compound	space group	functional	result
CdLuNO	Pmma	r2SCAN+D4	calculated E_gap 0.9 eV
In4P2AsSb	P3m1, No. 156	r²SCAN	minimum optical phonon frequency ω_min at the Γ point (imaginary modes negative) 32.10 cm^-1; lattice thermal conductivity at 300 K, averaged over x, y and z 15.12 W/(m·K); lattice contribution to the thermal conductivity normal to the c axis at 300 K 16.58 W/(m·K); average lattice thermal conductivity of the isotopically pure crystal at 300 K 15.17 W/(m·K)